AlH2(dmap) adsorbed on Al/Ni-terminated NiAl(110), dmap: 1-dimethylamino-2-propoxide by rev-vdW-DF2 => shortest interfacial Al–Ni bond, adsorbate Al to surface Ni 2.40 angstrom, shortest bond from adsorbate Al to surface Al 2.84 angstrom, shortest interfacial O–Al bond, adsorbate O to surface Al 1.93 angstrom, shortest interfacial H–Ni bond, adsorbate H to surface Ni 1.56 angstrom, longest carbon-carbon bond length in the adsorbate 1.53 angstrom, intra-adsorbate Al–O bond length 1.84 angstrom